formula	system	theory	remark	result
one Zn atom on suspended single-layer 1H-WS2 with a pair of neighbouring V_S in the upper face	-	RPBE on r²SCAN+rVV10 geometries	not checked against measurements; assumes that the spin changes freely	penetration barrier from above, relative to the landing site 4.00 eV; bottom-to-top penetration barrier (E_b) from the as-landed adsorbed state 4.27 eV
single Na atom on Te-deficient freestanding monolayer 1H-MoTe2, one Te atom removed from the top surface	-	rev-vdW-DF2 on r²SCAN+rVV10 geometries	not checked against measurements	penetration barrier from above, relative to the landing site 3.96 eV; bottom-to-top penetration barrier (E_b) from the as-landed adsorbed state 3.96 eV
one Mn adatom on free-standing graphene with an alternating N,O rim-substituted divacancy (4 substituted sites)	-	r²SCAN+rVV10	not checked against measurements; leaving the opening costs more	out-of-plane migration barrier through the layer from the landing site 0.24 eV
one Nb atom on defect-free freestanding single-layer InSe	-	HSE06+rVV10 on r²SCAN+rVV10 geometries	not checked against measurements; a trap on the path costs more to leave; the highest hop lies on one face, not in the crossing	out-of-plane migration barrier through the layer from the landing site 0.10 eV
Nb single atom on freestanding 1H-MoS2 (monolayer) with a 21.8° tilt grain boundary of 5-7 dislocation cores and S-S bonds	-	r²SCAN+rVV10	not checked against measurements; the atom falls into the opening, which then holds it; leaving the opening costs more	out-of-plane migration barrier through the layer from the landing site 0.00 eV
one Ir atom on free-standing monolayer 1T-HfS2 with one S vacancy in the upper face	-	rev-vdW-DF2 on r²SCAN+rVV10 geometries	not checked against measurements	penetration barrier from above, relative to the landing site 1.67 eV; bottom-to-top penetration barrier (E_b) from the as-landed adsorbed state 1.63 eV
one K atom on free-standing monolayer h-BN with a six-atom hole (one ring)	-	RPBE on r²SCAN+rVV10 geometries	not checked against measurements; the saddle is unconfirmed; leaving the opening costs more	out-of-plane migration barrier through the layer from the landing site 0.00 eV
single Ga adatom on free-standing pristine graphene	-	r²SCAN+rVV10	not checked against measurements	out-of-plane migration barrier through the layer from the landing site 9.89 eV
free-standing h-BN monolayer with one N vacancy and one S atom on its surface	the relaxed defect's two sides differ, and one is called the upper	rev-vdW-DF2 on r²SCAN+rVV10 geometries	r2SCAN+rVV10 missed the one such barrier measured; only between two bound sites, not for getting free; leaving the opening costs more; partly strain, at r2SCAN+rVV10's lattice constant	barrier to pass through the sheet from where it lands (from above) 1.98 eV; barrier to pass through the sheet from where it lands (from below) 1.98 eV
one Sb atom on free-standing monolayer 1H-TaS2 with O in place of one S of the upper face	-	rev-vdW-DF2	not checked against measurements	penetration barrier from above, relative to the landing site 4.37 eV; bottom-to-top penetration barrier (E_b) from the as-landed adsorbed state 4.49 eV
lone iridium atom on a free-standing one-layer 1T-ZrS2 membrane with one missing S atom in the top face	-	RPBE on r²SCAN+rVV10 geometries	not checked against measurements	penetration barrier from above, relative to the landing site 1.55 eV; bottom-to-top penetration barrier (E_b) from the as-landed adsorbed state 2.14 eV
one Cr atom on free-standing monolayer 1H-MoS2 with a 21.8° tilt boundary of pentagons and heptagons, with Mo-Mo bonds	-	HSE06+rVV10 on r²SCAN+rVV10 geometries	not checked against measurements; assumes that the spin changes freely; leaving the opening costs more	out-of-plane migration barrier through the layer from the landing site 1.06 eV
single Y atom on freestanding pristine monolayer MoSe2 in the 1H phase	-	rev-vdW-DF2 on r²SCAN+rVV10 geometries	not checked against measurements; assumes that the spin changes freely	out-of-plane migration barrier through the layer from the landing site 1.87 eV
one Na adatom on free-standing graphene with an alternating N,O rim-substituted divacancy (4 substituted sites)	-	rev-vdW-DF2 on r²SCAN+rVV10 geometries	not checked against measurements; leaving the opening costs more	out-of-plane migration barrier through the layer from the landing site 1.12 eV
Bi single atom on freestanding 1H-MoS2 (monolayer) with a 21.8° tilt grain boundary of 5-7 dislocation cores and Mo-Mo bonds	-	r²SCAN+rVV10	not checked against measurements	out-of-plane migration barrier through the layer from the landing site 3.82 eV
Zr adatom on free-standing 1H-phase MoS2 monolayer with three missing S columns about a single ring	-	RPBE on r²SCAN+rVV10 geometries	not checked against measurements; assumes that the spin changes freely; leaving the opening costs more	out-of-plane migration barrier through the layer from the landing site 2.78 eV
Nb (single atom) / free-standing pristine 1L 1T-ZrS2	-	rev-vdW-DF2 on r²SCAN+rVV10 geometries	not checked against measurements	out-of-plane migration barrier through the layer from the landing site 2.22 eV
one O atom on free-standing pristine monolayer 1H-MoS2	-	HSE06-D3(BJ) on r²SCAN+rVV10 geometries	r2SCAN+rVV10 missed the one such barrier measured; bonds of the sheet break open; partly strain, at r2SCAN+rVV10's lattice constant	sheet-crossing barrier E_b referenced to the landing site 3.85 eV; TS energy for crossing the sheet (free-atom reference) 0.64 eV; energy relative to ½ O2 (at the transition state for passing through) 3.32 eV
Na (single atom) / free-standing pristine 1L 1T-HfSe2	-	HSE06+rVV10 on r²SCAN+rVV10 geometries	not checked against measurements; may not be converged	out-of-plane migration barrier through the layer from the landing site 4.62 eV
Sr (single atom) / free-standing pristine 1L 1T-PtSe2	-	RPBE on r²SCAN+rVV10 geometries	not checked against measurements; may not be converged	out-of-plane migration barrier through the layer from the landing site 2.39 eV
one Cu atom on free-standing monolayer 1H-MoSe2 with a vacancy of one Mo and all its six Se neighbours	-	r²SCAN+rVV10	not checked against measurements; the empty opening is metastable; the atom falls into the opening, which then holds it; leaving the opening costs more	out-of-plane migration barrier through the layer from the landing site 0.00 eV
single Pb atom on S-deficient freestanding monolayer 1H-MoS2, one S atom removed from the top surface	-	RPBE on r²SCAN+rVV10 geometries	not checked against measurements; assumes that the spin changes freely	penetration barrier from above, relative to the landing site 7.72 eV; bottom-to-top penetration barrier (E_b) from the as-landed adsorbed state 6.01 eV
Ta (single atom) / free-standing 1L h-BN with tetravacancy (1 B + 3 adjacent atoms missing)	-	RPBE on r²SCAN+rVV10 geometries	not checked against measurements; leaving the opening costs more	out-of-plane migration barrier through the layer from the landing site 0.03 eV
isolated Zr atom on substrate-free single-layer h-BN with a 21.8° misorientation tilt boundary of pentagons and heptagons having homonuclear B-B bonds	-	HSE06+rVV10 on r²SCAN+rVV10 geometries	not checked against measurements; assumes that the spin changes freely	penetration barrier from above, relative to the landing site 2.97 eV; bottom-to-top penetration barrier (E_b) from the as-landed adsorbed state 3.48 eV
one In atom on suspended single-layer 1H-WSe2 with one O substituting for Se on the upper side	-	RPBE on r²SCAN+rVV10 geometries	not checked against measurements	penetration barrier from above, relative to the landing site 5.96 eV; bottom-to-top penetration barrier (E_b) from the as-landed adsorbed state 5.70 eV
single Ti atom on unsupported 1H-phase MoSe2 monolayer with a Mo vacancy and three of the Se atoms bonded to it also missing, cut from the upper face	-	rev-vdW-DF2 on r²SCAN+rVV10 geometries	not checked against measurements; assumes that the spin changes freely; leaving the opening costs more	penetration barrier from above, relative to the landing site 1.01 eV; bottom-to-top penetration barrier (E_b) from the as-landed adsorbed state 1.00 eV
one Mg atom on a free-standing graphene membrane with a H-terminated nanopore made by removing one six-membered ring, with 6 rim atoms bearing one H each	-	rev-vdW-DF2 on r²SCAN+rVV10 geometries	not checked against measurements	out-of-plane migration barrier through the layer from the landing site 2.26 eV
W (single atom) / free-standing 1L h-BN with tetravacancy (1 N + 3 adjacent atoms missing)	-	HSE06+rVV10 on r²SCAN+rVV10 geometries	not checked against measurements; leaving the opening costs more	out-of-plane migration barrier through the layer from the landing site 0.07 eV
single Li atom on freestanding monolayer 1H-MoS2 with a V_Mo defect	-	r²SCAN+rVV10	not checked against measurements; a trap on the path costs more to leave; leaving the opening costs more	out-of-plane migration barrier through the layer from the landing site 0.01 eV
single Au atom on unsupported pristine trigonal-prismatic (1H) monolayer WSe2 at 4% equibiaxial tensile strain	-	HSE06+rVV10 on r²SCAN+rVV10 geometries	not checked against measurements	out-of-plane migration barrier through the layer from the landing site 2.00 eV
one Mn atom on suspended single-layer 1H-TaS2 with one O substituting for S on the upper side	-	r²SCAN+rVV10 on rev-vdW-DF2 geometries	not checked against measurements; assumes that the spin changes freely; noisy, as this method makes the sheet falsely magnetic	penetration barrier from above, relative to the landing site 3.51 eV; bottom-to-top penetration barrier (E_b) from the as-landed adsorbed state 3.47 eV
single Au atom on freestanding pristine monolayer WS2 in the 1H phase	-	r²SCAN+rVV10	not checked against measurements	out-of-plane migration barrier through the layer from the landing site 7.14 eV